With PBEsol, we obtain for Zr4Ru (#2) a B0 of 120 GPa.